Relaxed structures from a DFT study of interstitial Mn in GaAlSb2 (P-4m2)

They can include metastable forms and reference structures, such as a clean host or a free molecule. Learned potentials proposed many of the starting structures, and made any amorphous part.

A periodic cell (Al12Ga12MnSb24, atomic moments summing to 3 μB), relaxed in r2SCAN+rVV10 with forces of up to 0.17 eV/Å left:
49
Lattice="-4.3383 -8.6766 -6.1288 4.3383 -8.6766 6.1288 -8.6766 4.3383 6.1288" pbc="T T T"
Al -6.492 -6.504 -3.121
Sb -2.153 -12.98 -1.561
Sb -2.123 -8.639 -1.566
Sb -1.977 -4.361 -1.584
Sb -6.517 -4.327 -1.607
Sb -6.444 -8.635 -1.546
Mn -3.225 -2.163 -0.726
Ga -4.337 -4.329 -0.089
Ga -4.312 -13.017 -0.024
Ga -8.608 -8.656 -0.024
Ga -4.281 -8.643 -0.034
Ga -8.642 -4.325 -0.048
Sb -4.295 -6.459 1.45
Sb -8.662 -2.141 1.45
Sb 0.034 -15.131 1.49
Sb -4.324 -10.825 1.461
Sb 0.015 -10.819 1.493
Sb -8.636 -6.479 1.479
Sb 0.026 -6.501 1.507
Sb 0.054 -2.136 1.51
Sb -4.324 -2.183 1.674
Al -6.474 -10.81 3.032
Al -2.173 -10.813 3.016
Al -10.789 -6.472 3.045
Al -6.463 -6.457 3.011
Al -2.156 -6.456 3.024
Al -10.82 -2.155 3.003
Al -6.561 -2.135 3.068
Al -2.091 -2.134 3.087
Sb -6.5 -8.631 4.548
Sb -2.213 -8.633 4.536
Sb -6.46 -12.985 4.557
Sb 2.29 -8.558 4.588
Sb -6.489 -4.309 4.577
Sb -2.128 -4.315 4.583
Sb -6.435 0.037 4.583
Ga -8.578 -12.978 6.129
Ga -0.054 -8.683 6.085
Ga -8.661 -8.634 6.082
Ga -4.352 -8.623 6.093
Ga -8.648 -4.322 6.103
Ga -4.307 -4.307 6.096
Ga -8.558 0.02 6.149
Sb -4.319 -6.465 7.622
Sb 0.024 -6.529 7.595
Sb -4.303 -2.146 7.62
Al -6.485 -2.112 9.138
Al -2.138 -6.484 9.158
Al -6.483 -6.442 9.162

A periodic cell (Al12Ga12MnSb24, charge +2, atomic moments summing to 4.4 μB), relaxed in r2SCAN+rVV10:
49
Lattice="-4.3383 -8.6766 -6.1288 4.3383 -8.6766 6.1288 -8.6766 4.3383 6.1288" pbc="T T T"
Al -6.524 -6.51 -3.018
Sb -6.501 -8.684 -1.496
Sb -2.208 -8.688 -1.503
Sb -6.523 -4.352 -1.485
Sb -2.198 -4.35 -1.5
Sb -2.103 -13.03 -1.438
Ga -8.672 -8.684 0.014
Ga -4.354 -8.688 0.047
Ga -8.679 -4.354 0.048
Ga -4.358 -4.356 0.029
Ga -4.344 -13.032 0.083
Sb -0.017 -6.573 1.489
Sb -8.674 -6.532 1.54
Sb -4.347 -6.515 1.544
Sb -8.671 -2.185 1.543
Sb -4.34 -2.197 1.545
Sb -0.009 -2.113 1.488
Sb -0.004 -15.197 1.591
Sb -4.346 -10.85 1.554
Sb -0.01 -10.859 1.588
Al -6.513 -10.87 3.097
Al -2.193 -10.868 3.111
Al 2.183 -10.861 3.094
Al -10.829 -6.509 3.083
Al -6.513 -6.528 3.085
Al -2.201 -6.542 3.1
Al 2.167 -6.533 3.088
Mn -0.006 -4.336 3.093
Al -10.819 -2.177 3.094
Al -6.51 -2.161 3.078
Al -2.193 -2.161 3.097
Sb -6.483 -13.035 4.623
Sb -6.479 -8.693 4.609
Sb -2.159 -8.697 4.637
Sb 2.133 -8.695 4.626
Sb -6.513 -4.341 4.591
Sb -6.492 -0.009 4.621
Sb -2.248 -4.35 4.692
Ga -8.677 -12.897 6.061
Ga -8.687 -4.472 6.071
Ga -8.681 -0.004 6.091
Ga -8.542 -8.691 6.238
Ga -4.329 -8.706 6.151
Ga -0.01 -8.701 6.18
Ga -4.476 -4.355 6.259
Sb -4.334 -6.553 7.683
Sb 0 -6.538 7.686
Sb -4.342 -2.153 7.685
Al -2.171 -6.518 9.221

A periodic cell (Al12Ga12MnSb24, charge +2, atomic moments summing to 4.4 μB), relaxed in r2SCAN+rVV10 with forces of up to 0.27 eV/Å left:
49
Lattice="-4.3383 -8.6766 -6.1288 4.3383 -8.6766 6.1288 -8.6766 4.3383 6.1288" pbc="T T T"
Al -6.496 -6.512 -3.008
Sb -2.183 -13.016 -1.519
Sb -6.486 -8.679 -1.484
Sb -2.166 -8.678 -1.516
Sb -6.465 -4.343 -1.484
Sb -2.176 -4.34 -1.513
Ga -4.314 -13.013 0.05
Ga -8.644 -8.685 0.047
Ga -4.317 -8.673 0.022
Ga -8.647 -4.349 0.013
Ga -4.31 -4.351 0.05
Ga -12.861 -4.344 0.095
Sb 0.001 -10.935 1.477
Sb -4.308 -10.833 1.536
Sb -8.643 -6.507 1.531
Sb -4.306 -6.522 1.549
Sb 0.01 -6.429 1.475
Sb -8.642 -2.198 1.543
Sb 0.012 -15.187 1.578
Sb -4.308 -2.198 1.574
Sb 0.021 -2.177 1.578
Mn 0.085 -8.685 3.004
Al -6.479 -10.857 3.071
Al -2.167 -10.866 3.106
Al -10.793 -6.505 3.077
Al -6.485 -6.488 3.071
Al -2.156 -6.477 3.101
Al -10.805 -2.168 3.079
Al -6.489 -2.177 3.095
Al -2.148 -2.161 3.117
Sb -6.46 -13.015 4.602
Sb -6.47 -8.673 4.575
Sb -6.476 -4.342 4.625
Sb -2.128 -4.33 4.644
Sb -6.441 -0.008 4.613
Sb -2.175 -8.668 4.68
Sb 2.238 -8.681 4.709
Ga -8.652 -8.818 6.037
Ga -8.638 0.13 6.041
Ga -8.665 -4.345 6.091
Ga -4.311 -4.337 6.14
Ga -4.42 -8.681 6.228
Ga 0.014 -8.684 6.255
Sb -4.311 -6.483 7.677
Sb 0.027 -6.491 7.698
Sb -4.311 -2.19 7.669
Al -6.484 -6.516 9.211
Al -2.149 -6.515 9.223
Al -6.474 -2.169 9.209

A periodic cell (Al12Ga12MnSb24, charge +1, atomic moments summing to 3.8 μB), relaxed in r2SCAN+rVV10 with forces of up to 0.19 eV/Å left:
49
Lattice="-4.3383 -8.6766 -6.1288 4.3383 -8.6766 6.1288 -8.6766 4.3383 6.1288" pbc="T T T"
Al -6.519 -6.495 -3.053
Al -2.18 -6.505 -3.077
Sb -2.175 -12.973 -1.483
Sb -6.528 -8.658 -1.514
Sb -2.235 -8.675 -1.545
Sb -2.188 -4.388 -1.472
Sb -6.502 -4.316 -1.543
Ga -0.071 -8.645 -0.063
Ga -4.375 -8.66 0.023
Ga -8.663 -4.332 -0.007
Ga -4.371 -4.322 0.023
Ga -4.33 -12.999 0.053
Sb -0.018 -15.171 1.526
Sb -4.338 -10.821 1.537
Sb 0.029 -10.805 1.528
Sb -8.682 -6.495 1.51
Sb -4.349 -6.493 1.531
Sb 0.012 -6.5 1.527
Sb -8.687 -2.179 1.517
Sb -4.338 -2.147 1.521
Sb -0.005 -2.146 1.517
Al -6.516 -2.132 3.046
Al 2.184 -10.921 3.135
Al -6.501 -10.847 3.089
Al -2.165 -10.806 3.081
Al -10.846 -6.507 3.052
Al -6.525 -6.535 3.054
Al -2.181 -6.52 3.063
Al 2.186 -6.441 3.104
Al -2.171 -2.121 3.055
Sb -6.547 -4.332 4.537
Sb -6.499 -13.007 4.608
Sb -6.518 -8.676 4.602
Sb -2.184 -8.654 4.622
Sb 2.176 -8.67 4.581
Sb -2.092 -4.318 4.557
Sb -6.528 0.014 4.592
Ga -8.662 -12.991 6.124
Ga -8.66 -8.661 6.145
Ga -4.368 -8.704 6.121
Ga -0.011 -8.665 6.125
Ga -4.218 -4.306 6.05
Ga -8.666 0.021 6.14
Ga -4.376 0.029 6.112
Mn -6.249 -4.405 7.416
Sb -4.343 -6.561 7.666
Sb -0.007 -6.509 7.657
Sb -4.333 -2.1 7.675
Al -2.171 -6.487 9.206

A periodic cell (Al12Ga12MnSb24, charge +1, atomic moments summing to 3.8 μB), relaxed in r2SCAN+rVV10 with forces of up to 0.26 eV/Å left:
49
Lattice="-4.3383 -8.6766 -6.1288 4.3383 -8.6766 6.1288 -8.6766 4.3383 6.1288" pbc="T T T"
Al -6.479 -6.483 -3.088
Sb -2.116 -12.978 -1.566
Sb -6.471 -8.653 -1.563
Sb -2.15 -8.675 -1.578
Sb -2.148 -4.333 -1.575
Sb -6.465 -4.325 -1.548
Ga -4.287 -12.987 -0.015
Ga -8.629 -8.675 -0.02
Ga -4.32 -8.689 -0.02
Ga -8.616 -4.307 0.002
Ga -4.3 -4.309 -0.028
Sb -0.027 -2.192 1.428
Sb 0.035 -15.247 1.505
Sb 0.021 -10.869 1.528
Sb -4.309 -10.831 1.508
Sb -8.648 -6.498 1.517
Sb -4.263 -6.5 1.459
Sb 0.042 -6.518 1.467
Sb -8.63 -2.128 1.487
Sb -4.293 -2.14 1.48
Al -10.911 -6.485 2.958
Al -2.119 -6.498 3.032
Al -6.394 -6.399 3.025
Al -10.788 -2.153 3.019
Al -6.458 -2.083 3.006
Al -2.147 -2.148 3.042
Al -6.471 -10.802 3.056
Al -2.161 -10.832 3.06
Sb 2.195 -8.652 4.548
Mn -8.6 -6.47 4.483
Sb -6.441 -12.974 4.588
Sb -2.135 -8.654 4.572
Sb -6.473 -8.611 4.582
Sb -2.098 -4.321 4.56
Sb -6.372 -4.237 4.551
Sb -6.45 0.056 4.572
Ga -8.643 -0.031 6.049
Ga 0.04 -8.657 6.09
Ga -4.29 -8.627 6.115
Ga -8.585 -4.341 6.085
Ga -4.237 -4.32 6.129
Ga -8.642 -8.737 6.172
Sb -4.277 -6.476 7.637
Sb 0.053 -6.49 7.605
Sb -4.276 -2.15 7.628
Al -6.456 -2.151 9.139
Al -6.451 -6.491 9.159
Al -2.1 -6.45 9.169
Ga -4.304 -4.355 12.178

A periodic cell (Al12Ga12MnSb24, atomic moments summing to 3.3 μB), relaxed in r2SCAN+rVV10 with forces of up to 0.19 eV/Å left:
49
Lattice="-4.3383 -8.6766 -6.1288 4.3383 -8.6766 6.1288 -8.6766 4.3383 6.1288" pbc="T T T"
Al -2.224 -10.838 -3.065
Al -6.501 -6.547 -3.006
Sb -2.239 -8.632 -1.552
Sb -6.599 -4.309 -1.58
Sb -2.165 -4.333 -1.622
Sb -2.18 -13.011 -1.533
Sb -6.602 -8.74 -1.519
Mn -4.357 -6.357 -1.529
Ga -0.002 -13.028 0
Ga -4.428 -8.721 0.028
Ga -0.047 -8.663 -0.021
Ga -8.729 -4.39 -0.023
Ga -0.041 -4.367 -0.024
Ga -4.379 -4.333 -0.017
Sb -0.01 -15.198 1.529
Sb -4.355 -10.892 1.506
Sb -0.03 -10.838 1.486
Sb -8.73 -6.532 1.52
Sb -0.023 -6.513 1.51
Sb -8.647 -2.201 1.451
Sb -4.35 -2.197 1.5
Sb -0.03 -2.194 1.494
Sb -4.379 -6.546 1.551
Al -6.532 -10.865 3.045
Al -2.179 -10.829 3.038
Al -6.52 -2.204 3.049
Al -10.78 -2.143 2.977
Al -6.559 -6.539 3.052
Al -2.183 -6.52 3.055
Al 2.14 -6.51 3.069
Al -2.179 -2.212 3.052
Sb -6.551 -13.039 4.574
Sb -6.533 -8.7 4.576
Sb -2.179 -8.682 4.583
Sb 2.138 -8.685 4.594
Sb -6.546 -4.366 4.58
Sb -2.18 -4.366 4.595
Sb -6.54 -0.028 4.578
Ga -4.356 -8.687 6.089
Ga -0.025 -8.699 6.122
Ga 4.307 -8.694 6.12
Ga -4.364 -4.367 6.103
Ga -0.004 -4.388 6.123
Ga -4.414 -0.04 6.165
Sb -4.346 -6.529 7.621
Sb 0.018 -6.548 7.66
Sb -4.377 -2.216 7.651
Al -6.527 -6.484 9.14
Al -2.179 -6.534 9.171

A periodic cell (Al12Ga12MnSb24, atomic moments summing to 3 μB), relaxed in r2SCAN+rVV10 with forces of up to 0.23 eV/Å left:
49
Lattice="-4.3383 -8.6766 -6.1288 4.3383 -8.6766 6.1288 -8.6766 4.3383 6.1288" pbc="T T T"
Al -2.264 -10.829 -3.141
Al -2.253 -6.508 -3.139
Al -6.575 -6.395 -3.041
Sb -2.244 -13.005 -1.617
Sb -6.587 -8.678 -1.571
Sb -2.239 -8.671 -1.603
Sb -2.251 -4.343 -1.608
Sb -6.514 -4.263 -1.508
Ga -4.385 -8.672 -0.056
Ga -0.072 -8.685 -0.061
Ga -0.087 -4.367 -0.076
Ga -4.346 -4.361 -0.001
Ga -8.695 -4.314 -0.026
Sb -0.096 -15.161 1.431
Sb -0.109 -2.165 1.422
Ga -2.357 -0.013 1.441
Sb -4.359 -10.828 1.463
Sb -0.065 -10.845 1.459
Sb -8.752 -6.496 1.463
Sb -4.385 -6.524 1.486
Sb -0.072 -6.519 1.457
Sb -4.413 -2.228 1.518
Sb -8.745 -2.149 1.473
Al -6.541 -10.819 2.979
Al -2.209 -10.814 3.033
Al -2.22 -6.555 3.042
Al -6.573 -6.511 3.003
Al -6.585 -2.18 3.039
Al -2.254 -2.282 3.092
Sb -6.46 -12.996 4.502
Sb -6.556 -8.676 4.54
Sb 2.146 -8.665 4.467
Sb -6.578 0.001 4.548
Sb -2.172 -8.688 4.594
Sb -6.576 -4.354 4.554
Sb -2.2 -4.417 4.617
Ga -4.367 -8.679 6.046
Ga -8.742 -8.643 6.034
Mn 0 -8.681 6.113
Ga -4.408 -4.36 6.091
Ga -0.016 -4.323 6.109
Ga -4.424 0.004 6.088
Sb -4.388 -6.533 7.594
Sb -0.05 -6.457 7.636
Sb -4.384 -2.171 7.579
Al -6.559 -6.515 9.113
Al -2.222 -6.511 9.142
Al -6.557 -2.152 9.099
Ga -4.309 -4.315 12.067

A periodic cell (Al12Ga12MnSb24, charge -1, atomic moments summing to 2.3 μB), relaxed in r2SCAN+rVV10 with forces of up to 0.26 eV/Å left:
49
Lattice="-4.3383 -8.6766 -6.1288 4.3383 -8.6766 6.1288 -8.6766 4.3383 6.1288" pbc="T T T"
Al -2.186 -10.775 -2.997
Al -6.523 -6.42 -2.997
Sb -2.221 -4.628 -1.709
Sb -2.166 -13.008 -1.528
Sb -6.482 -8.612 -1.493
Sb -2.166 -8.66 -1.419
Sb -6.536 -4.288 -1.425
Ga -0.163 -4.338 -0.093
Ga -4.317 -12.963 0.023
Ga -0.028 -12.913 0.033
Ga -8.665 -8.664 0.011
Ga -4.238 -4.251 -0.048
Ga 0.015 -17.194 0.101
Ga -4.336 -8.595 0.07
Ga 0.004 -8.617 0.09
Ga -8.707 -4.163 0.132
Mn -10.854 -5.445 0.698
Sb -4.33 -6.401 1.549
Sb 0.019 -6.428 1.545
Sb -0.074 -2.25 1.545
Sb -0.022 -15.022 1.609
Sb -4.32 -10.785 1.553
Sb 0.026 -10.789 1.589
Sb -8.608 -6.557 1.586
Sb -4.34 -2.12 1.551
Sb -8.68 -1.983 1.642
Al -10.857 -3.455 2.174
Al -2.161 -10.821 3.122
Al -6.5 -10.723 3.067
Al -2.153 -6.46 3.085
Al 2.171 -6.527 3.113
Al -6.455 -6.416 3.145
Al -6.488 -2.079 3.119
Al -2.193 -2.099 3.123
Al 2.168 -10.958 3.195
Sb -6.491 -12.961 4.456
Sb 2.214 -8.714 4.626
Sb -2.144 -8.627 4.633
Sb -2.164 -4.292 4.635
Sb -6.507 -8.603 4.656
Sb -6.516 -4.249 4.662
Sb -6.532 0.087 4.665
Ga 0.047 -8.638 6.147
Ga -4.319 -8.592 6.153
Ga -4.329 -4.297 6.176
Sb -4.383 -6.458 7.684
Sb 0.025 -6.467 7.658
Sb -4.341 -2.133 7.678
Al -2.169 -6.498 9.147

A periodic cell (Al24Ga24MnSb48, charge +1, atomic moments summing to 3.9 μB), relaxed in r2SCAN+rVV10 with forces of up to 0.18 eV/Å left:
97
Lattice="8.6766 0 -12.2576 4.3383 13.0149 -6.1288 8.6766 4.3383 12.2576" pbc="T T T"
Sb 10.845 8.675 -13.79
Sb 10.825 13.021 -13.775
Sb 15.182 13.019 -13.826
Ga 8.692 4.36 -12.28
Ga 13 13.021 -12.281
Ga 12.991 8.675 -12.242
Sb 8.681 2.213 -10.715
Sb 8.679 6.515 -10.739
Sb 13.013 6.504 -10.729
Sb 8.684 10.836 -10.747
Sb 13.017 10.864 -10.743
Sb 17.353 15.189 -10.73
Al 10.841 6.522 -9.199
Al 10.843 10.831 -9.207
Al 15.18 10.851 -9.197
Al 15.185 15.183 -9.192
Al 10.829 2.275 -9.134
Sb 6.524 13.022 -7.782
Sb 6.509 4.341 -7.663
Sb 6.499 8.665 -7.674
Sb 15.175 8.682 -7.662
Sb 10.877 13.015 -7.673
Sb 15.182 13.018 -7.652
Sb 10.847 4.402 -7.592
Sb 10.845 8.682 -7.644
Ga 8.654 8.676 -6.153
Ga 8.693 13.03 -6.231
Ga 8.65 4.348 -6.111
Ga 13.04 4.347 -6.106
Ga 13.018 8.673 -6.127
Ga 13.026 13.014 -6.114
Ga 17.35 13.013 -6.13
Mn 6.453 13.012 -4.679
Sb 4.343 2.187 -4.623
Sb 8.68 2.17 -4.609
Sb 4.336 6.51 -4.617
Sb 8.673 6.529 -4.601
Sb 13.027 6.518 -4.587
Sb 4.327 10.809 -4.576
Sb 13 10.844 -4.603
Sb 17.342 10.848 -4.614
Sb 8.639 10.863 -4.607
Sb 13.009 15.196 -4.609
Sb 17.351 15.184 -4.605
Al 6.502 2.176 -3.08
Al 6.498 6.49 -3.076
Al 10.848 6.509 -3.066
Al 15.205 6.517 -3.061
Al 15.176 10.841 -3.07
Al 10.834 10.856 -3.06
Al 10.846 15.175 -3.061
Al 15.179 15.181 -3.066
Al 6.479 10.742 -3.005
Al 19.5 15.191 -3.042
Sb 6.513 4.333 -1.524
Sb 10.854 4.342 -1.527
Sb 15.183 4.336 -1.521
Sb 2.17 4.356 -1.543
Sb 6.509 8.617 -1.47
Sb 10.838 8.682 -1.53
Sb 15.187 8.68 -1.519
Sb 10.852 13.018 -1.525
Sb 15.181 13.011 -1.534
Ga 4.327 4.346 -0.024
Ga 8.685 4.342 -0.006
Ga 13.014 4.339 0.014
Ga 8.695 8.674 0.024
Ga 13.013 8.683 -0.01
Ga 8.689 13.021 -0.014
Ga 13.022 13.011 -0.009
Ga 17.352 13.007 -0.019
Sb 4.311 2.176 1.528
Sb 8.687 6.504 1.532
Sb 13.02 6.521 1.518
Sb 8.669 10.864 1.519
Sb 13.009 10.852 1.516
Sb 13.009 15.187 1.504
Al 15.182 10.831 3.043
Al 15.185 15.138 3.019
Al 6.511 6.509 3.059
Al 10.856 6.504 3.065
Al 15.174 6.501 3.075
Al 10.843 10.85 3.055
Al 10.857 15.17 3.06
Sb 6.503 4.34 4.595
Sb 10.849 4.338 4.601
Sb 10.842 8.683 4.591
Sb 10.841 13.014 4.609
Ga 8.679 4.339 6.112
Ga 13 4.336 6.138
Ga 8.671 8.685 6.107
Ga 13.014 8.683 6.105
Ga 13.022 12.999 6.107
Sb 8.671 6.52 7.628
Al 10.847 6.557 9.144
Al 10.839 10.858 9.17
Ga 8.684 4.331 12.204

A periodic cell (Al24Ga24MnSb48, atomic moments summing to 3.3 μB), relaxed in r2SCAN+rVV10:
97
Lattice="8.6766 0 -12.2576 4.3383 13.0149 -6.1288 8.6766 4.3383 12.2576" pbc="T T T"
Sb 10.842 8.686 -13.793
Sb 10.83 13.023 -13.784
Sb 15.183 13.018 -13.847
Ga 13.009 13.018 -12.29
Ga 12.982 8.675 -12.23
Sb 8.672 2.24 -10.719
Sb 8.676 6.517 -10.743
Sb 13.005 6.501 -10.725
Sb 8.682 10.842 -10.742
Sb 13.007 10.872 -10.736
Sb 17.354 15.189 -10.731
Al 10.847 2.243 -9.201
Al 10.836 6.494 -9.194
Al 10.84 10.835 -9.199
Al 15.174 10.855 -9.202
Sb 6.505 13.029 -7.788
Sb 6.504 4.345 -7.663
Sb 6.498 8.669 -7.682
Sb 10.847 8.674 -7.654
Sb 15.17 8.686 -7.67
Sb 10.86 13.017 -7.659
Sb 15.179 13.023 -7.656
Sb 10.841 4.356 -7.612
Ga 8.657 8.668 -6.163
Ga 8.683 13.045 -6.208
Ga 8.655 4.336 -6.118
Ga 13.031 4.339 -6.122
Ga 13.016 8.669 -6.131
Ga 13.022 13.013 -6.12
Ga 17.347 13.012 -6.136
Mn 6.495 12.992 -4.725
Sb 4.341 2.189 -4.622
Sb 8.673 2.163 -4.605
Sb 4.336 6.518 -4.62
Sb 8.673 6.526 -4.61
Sb 13.026 6.511 -4.595
Sb 4.351 10.823 -4.58
Sb 8.632 10.836 -4.594
Sb 12.994 10.845 -4.607
Sb 17.338 10.849 -4.616
Sb 13.02 15.199 -4.611
Sb 17.355 15.185 -4.608
Al 6.498 2.169 -3.078
Al 10.843 2.17 -3.071
Al 6.505 6.501 -3.083
Al 10.846 6.515 -3.075
Al 15.201 6.514 -3.067
Al 15.169 10.847 -3.079
Al 10.825 10.857 -3.067
Al 19.514 10.866 -3.092
Al 10.858 15.186 -3.065
Al 15.187 15.184 -3.068
Al 19.514 15.195 -3.057
Al 6.495 10.728 -3.006
Sb 2.164 4.36 -1.55
Sb 6.522 4.34 -1.539
Sb 10.852 4.347 -1.537
Sb 15.18 4.343 -1.521
Sb 6.498 8.618 -1.46
Sb 10.833 8.686 -1.534
Sb 15.176 8.686 -1.533
Sb 10.844 13.021 -1.536
Sb 15.177 13.015 -1.536
Ga 8.688 4.344 -0.013
Ga 13.009 4.338 0.005
Ga 4.333 4.364 -0.044
Ga 8.691 8.675 0.02
Ga 13.006 8.681 -0.017
Ga 17.356 8.708 -0.036
Ga 8.681 13.02 -0.022
Ga 13.012 13.012 -0.018
Ga 17.35 13.013 -0.021
Sb 4.342 2.226 1.526
Sb 8.683 6.506 1.53
Sb 13.011 6.522 1.517
Sb 8.666 10.865 1.52
Sb 13.004 10.853 1.511
Sb 13.003 15.185 1.505
Al 15.177 10.832 3.037
Al 15.177 15.149 3.018
Al 6.507 6.506 3.056
Al 10.85 6.504 3.063
Al 15.167 6.507 3.066
Al 10.84 10.851 3.051
Al 10.853 15.175 3.061
Sb 6.512 4.343 4.601
Sb 10.853 4.341 4.602
Sb 10.838 8.686 4.588
Sb 10.839 13.016 4.604
Ga 8.684 4.34 6.116
Ga 13.007 4.337 6.134
Ga 8.665 8.683 6.099
Ga 13.01 8.685 6.103
Ga 13.023 13.008 6.102
Sb 8.67 6.526 7.629
Al 10.842 6.554 9.144
Ga 8.677 4.364 12.207

A periodic cell (Al24Ga24MnSb48, charge +2, atomic moments summing to 4.5 μB), relaxed in r2SCAN+rVV10 with forces of up to 0.12 eV/Å left:
97
Lattice="8.6766 0 -12.2576 4.3383 13.0149 -6.1288 8.6766 4.3383 12.2576" pbc="T T T"
Sb 10.848 8.678 -13.787
Sb 10.826 13.017 -13.775
Sb 15.183 13.014 -13.795
Ga 12.98 13.013 -12.263
Ga 12.989 8.672 -12.243
Sb 8.684 2.186 -10.739
Sb 8.68 6.519 -10.737
Sb 13.018 6.507 -10.726
Sb 8.678 10.848 -10.742
Sb 13.027 10.851 -10.739
Sb 17.346 15.186 -10.738
Al 10.842 6.527 -9.205
Al 10.846 10.823 -9.217
Al 15.189 10.843 -9.19
Al 15.185 15.177 -9.188
Al 10.849 2.279 -9.12
Sb 6.507 4.336 -7.657
Sb 6.504 8.658 -7.672
Sb 15.188 8.674 -7.656
Sb 6.506 13.013 -7.686
Sb 10.913 13.011 -7.693
Sb 15.189 13.012 -7.651
Sb 10.846 4.412 -7.592
Sb 10.85 8.684 -7.647
Ga 8.659 8.649 -6.161
Ga 8.765 13.013 -6.209
Ga 8.646 4.342 -6.112
Ga 13.047 4.345 -6.109
Ga 13.025 8.675 -6.136
Ga 13.044 13.014 -6.105
Ga 17.352 13.008 -6.125
Sb 4.335 2.176 -4.617
Sb 8.684 2.169 -4.609
Sb 4.338 6.509 -4.609
Sb 8.676 6.516 -4.598
Sb 13.018 6.521 -4.6
Sb 4.344 10.842 -4.607
Sb 8.674 10.836 -4.611
Sb 13.012 10.839 -4.606
Sb 17.347 10.845 -4.61
Mn 6.514 13.016 -4.61
Sb 13.016 15.195 -4.607
Sb 17.356 15.181 -4.607
Al 6.502 2.182 -3.087
Al 6.501 6.48 -3.076
Al 10.85 6.504 -3.064
Al 15.195 6.53 -3.078
Al 15.186 10.842 -3.064
Al 19.516 10.858 -3.084
Al 10.864 15.169 -3.05
Al 15.187 15.18 -3.061
Al 6.509 10.732 -2.993
Al 10.863 10.851 -3.047
Al 19.506 15.194 -3.047
Sb 15.117 4.334 -1.567
Sb 6.513 4.328 -1.519
Sb 10.843 4.338 -1.527
Sb 2.166 4.354 -1.542
Sb 6.511 8.602 -1.465
Sb 10.843 8.675 -1.526
Sb 15.185 8.679 -1.516
Sb 10.866 13.014 -1.517
Sb 15.185 13.012 -1.529
Ga 17.262 4.341 -0.076
Ga 8.682 4.342 0
Ga 12.989 4.339 0.023
Ga 4.323 4.367 -0.033
Ga 8.706 8.677 0.028
Ga 13.015 8.685 -0.006
Ga 17.367 8.709 -0.025
Ga 8.711 13.016 -0.005
Ga 13.035 13.012 0.004
Ga 17.35 13.015 -0.016
Sb 4.336 2.186 1.516
Sb 8.689 6.505 1.53
Sb 13.023 6.523 1.517
Sb 8.676 10.861 1.524
Sb 13.013 10.851 1.52
Sb 13.017 15.194 1.512
Al 15.182 10.826 3.045
Al 10.853 15.15 3.045
Al 15.184 15.145 3.042
Al 6.518 6.508 3.061
Al 10.858 6.507 3.065
Al 15.172 6.496 3.077
Al 10.852 10.848 3.063
Sb 6.507 4.339 4.595
Sb 10.847 4.339 4.597
Sb 10.842 8.679 4.598
Sb 10.844 13.012 4.616
Ga 8.682 4.337 6.112
Ga 12.995 4.337 6.129
Ga 8.681 8.677 6.121
Ga 13.006 8.679 6.112
Ga 13.029 12.99 6.104
Sb 8.677 6.506 7.638
Al 10.844 6.538 9.169

A periodic cell (Al12Ga12MnSb24, charge +2, net moment 5 μB), relaxed in HSE06:
49
Lattice="-4.3383 -8.6766 -6.1288 4.3383 -8.6766 6.1288 -8.6766 4.3383 6.1288" pbc="T T T"
Al -6.518 -6.545 -3.061
Al -2.16 -10.963 -2.969
Al -2.151 -6.396 -2.971
Sb -6.432 -4.34 -1.587
Sb -2.167 -13.096 -1.462
Sb -6.525 -8.675 -1.512
Sb -2.169 -8.68 -1.535
Sb -2.161 -4.258 -1.467
Ga -8.579 -4.353 -0.096
Ga -4.37 -8.681 0.004
Ga -4.341 -4.34 0.044
Sb 0.022 -15.183 1.537
Sb -4.329 -10.848 1.517
Sb -0.004 -10.839 1.521
Sb -8.686 -6.523 1.519
Sb -4.336 -6.519 1.521
Sb -0.015 -6.519 1.528
Mn -10.837 -4.339 1.529
Sb -8.682 -2.171 1.508
Sb -4.337 -2.167 1.535
Sb 0.011 -2.161 1.54
Al -6.503 -10.815 3.041
Al -2.17 -10.817 3.053
Al -6.496 -6.49 3.067
Al -2.178 -6.513 3.071
Al -6.5 -2.2 3.077
Al -2.183 -2.153 3.093
Sb -6.509 -13.012 4.562
Sb -6.513 -8.669 4.574
Sb -2.173 -8.676 4.603
Sb 2.095 -8.676 4.561
Sb -6.486 -4.347 4.602
Sb -2.162 -4.341 4.583
Sb -6.52 -0.017 4.579
Ga 4.244 -8.672 6.046
Ga -8.636 -8.658 6.131
Ga -4.356 -8.655 6.099
Ga -8.64 -4.336 6.121
Ga -4.317 -4.344 6.122
Ga -0.033 -4.338 6.144
Ga -8.639 -0.017 6.141
Ga -4.373 -0.033 6.113
Ga -0.032 -8.677 6.154
Sb -4.323 -6.51 7.646
Sb -4.335 -2.182 7.647
Sb 0.004 -6.504 7.654
Al -6.496 -6.503 9.161
Al -2.164 -6.539 9.185
Al -6.505 -2.17 9.163
